Calculated properties

formula, case, method, remark, "coverage-induced shift of the transition-state energy from its clean-surface value, both relative to the gas phase [eV]"
reaction Ru(dmpd)2* → Ru(CH3C(CH2)CHC(CH2)CH2)(dmpd)* + H* on Ru(10-15) precovered with 11.8 H per nm², "1.69 nm² cell, dmpd: 2,4-dimethylpentadienyl", r²SCAN+rVV10//rev-vdW-DF2, the same calculation in rev-vdW-DF2 missed its lab check on clean surfaces' barriers; it binds differently on the clean surface, 2.50
the reaction HCOOH* → CHOH* + O* on Mo(321) precovered with 1.2 PhEt per nm², "1.67 nm² cell, PhEt: ethylbenzene", RPBE//rev-vdW-DF2, the clean surface's cell may differ in width, -0.36
reaction Rh(cod)(Cp)* → Rh(cyclo[CCHCHCHCH])(cod)* + H* on Rh(111) precovered with 7.6 O per nm², "1.57 nm² cell, cod: 1,5-cyclooctadiene", rev-vdW-DF2, "this method missed its lab check on clean surfaces' barriers; the layer has a lower arrangement that the search missed; the layer rearranges into a higher form than its reference, and a lower one may exist; the search may have missed a lower arrangement of the layer", 0.24